Calculated properties

Calculations on the band of the Si-O stretch of O bonded to Hf and Si (mixed with the antisymmetric Hf-O stretch of O bonded to Hf and Si; the lower in wavenumber of 2 such; one mode per cell) at the reacting site before the step (O)2HfCl2* + H2O → (O)2HfCl(OH)* + HCl (earlier: HfCl4 binds at O-H and loses Cl as HCl, then the grafted group loses Cl as HCl to another O-H) on SiO2 (amorphous, surface OH: 4.1 nm⁻²) (1.5 nm² cell) with HSE06-D3(BJ) (remark: one small patch, and a learned potential made the glass) yield an average length of the stretching bonds of 1.602 Å.